At the DFT-PBEsol level, Mg2 P2 Pt5 in P4/mmm shows an average DOS within approximately ±0.2 eV of the Fermi level of 0.210 states/eV per atom, a Hill shear modulus of 57.41 GPa, a Young's modulus (Voigt–Reuss–Hill average) of 155.8 GPa, an elastic modulus C11 of 255.7 GPa, an elastic modulus C12 of 110.6 GPa and an elastic modulus C13 of 159.3 GPa. According to LDA+SOC, Np1 Sb2 in P4/nmm (remark: not the ground state) has a magnetic moment per atom of 0.88 μB per atom.